orthorhombic CoMnSi₄ (Cmce) / r2SCAN meta-GGA / shear modulus 137 GPa / Young's modulus 331 GPa
orthorhombic NiO₅Pd₄ (Ama2), temperature: 300 / Boltzmann equation in PET-OMat, on a structure that the potential relaxed and DFT didn't / share of the lattice thermal conductivity that is tunnelling between modes at 300 K by the Boltzmann equation in a learned potential 1.54 % / share of the heat-carrying phonons' scattering that is by four-phonon collisions at 300 K by the Boltzmann equation in a learned potential 10.4 % / free path beyond which half of the heat is carried at 300 K by the Boltzmann equation in a learned potential 133.8 nm / lattice thermal conductivity along a at 300 K by the Boltzmann equation in a learned potential 45.81 W/(m K) / lattice thermal conductivity along b at 300 K by the Boltzmann equation in a learned potential 33.59 W/(m K) / lattice thermal conductivity along c at 300 K by the Boltzmann equation in a learned potential 40.94 W/(m K)
tetragonal Al₂GaSc (P4/mmm) / r2SCAN meta-GGA / net magnetic moment 0.00 μB/atom
tetragonal Mn₂NaO₁₂Pb₂V₃ (I4̄2d) / r2SCAN+U / largest atomic moment 4.18 μB / magnetisation 0.00 T / lead of parallel spins over the best other order -1 meV per magnetic atom